Compound & Symmetry & Functional & Result \\
\hline
Sc(AsF6)F2 & P-1 & r²SCAN+rVV10 & density 2.98 g/cm³; energy above competing phases -4 meV/atom; cohesive energy 4.50 eV/atom \\
Cu2ZnO2 & P21 & r2SCAN & magnetic moment 0.00 μB/atom \\
CuCo3O4 & P-3m1 & r²SCAN+U & volume 10.4 Å³/atom \\
rhombohedral scandium orthoaluminate & No. 161 & HSE06 & computed band gap 6.65 eV \\
spinel MgAl2Se4 & - & r²SCAN+rVV10 & magnetic moment 0.00 μB/atom \\
monoclinic BeCN2 & No. 14 & AFQMC on cohesion (with the RPA's size correction) & cohesive energy by AFQMC 5.76 eV per atom; share of the cohesive energy that comes from correlation 36 % \\
SrYSnSb3 & P21/m & r2SCAN & density 5.37 g/cm³; energy above competing phases 68 meV/atom; cohesive energy 3.61 eV/atom; states at Fermi level 0.20 per eV per atom \\
Co2Rh4Be3Al2 & R-3m & r2SCAN & bulk modulus 194 GPa \\